trigonal ordered VSe1.75S0.25 (space group P3m1), ferromagnetic (0001) planes stacked antiferromagnetically; HSE06+D3(BJ); calculated band gap: 0.00 eV